DFT results

## ordered W0.5Mo0.5Se2 [Cm, monoclinic], at 6 GPa
HSE06+D3 results
remark: without LO-TO splitting
highest zone-center phonon: 367 cm-1